crystal; system; functional; remark; isotropic ¹¹B hyperfine coupling a [MHz]; axial ¹¹B hyperfine coupling b (A∥ = a + 2b) [MHz]; quadrupole coupling eQVzz/h of ¹¹B [MHz]; net spin on the atom (in its Voronoi cell) [electrons]
c-boron nitride; magnesium-vacancy pair (Mg_B–V_B), charge -1, spin 1/2, about C1 symmetry, nucleus: B with 4 N at 1.50 to 1.58 Å, 1.53 Å from the atom with the most spin; PBEsol on HSE06 geometries; the ground state is unsure; -10.1; 1.78; -0.64; -0.001